Calculated properties

Crystal & System & Theory & Remark & log10(r$_{net}$ / s⁻¹) per site at 150 °C, competing reactions neglected & log10(r$_{net}$ / s⁻¹) per site at 250 °C, competing reactions neglected & log10(r$_{net}$ / s⁻¹) per site at 350 °C, competing reactions neglected & log10(r$_{net}$ / s⁻¹) per site at 450 °C, competing reactions neglected \\
\hline
OH-covered m-HfO$_{2}$(-111) (terminal hydroxyls: 2.3 nm⁻², bridging hydroxyls: 2.3 nm⁻²) & reaction O-H* + MoF6 → O-MoF5* + HF (with that O pulled off the surface), 1.31 nm² cell, gas at 10 Pa & transition-state theory on r2SCAN+rVV10 & this method missed its lab check on sticking probabilities; a lower path may exist; includes a rearrangement of the surface; the adsorbed and transition states count from slightly different forms of the surface; the adsorbed molecule has a nearly broken bond; with estimated vibrations & 4.2 & 4.2 & 4.2 & 4.1 \\